Simulation summary

BHOC(CH3)(CHC(CH3)(O)) adsorbed on Rh(100)
functional: rev-vdW-DF2
remark: a bond is so stretched that an adsorbate may be little more than its pieces; some starts fell apart, so it may be short-lived
longest C-C bond length within the adsorbate: 1.52 Å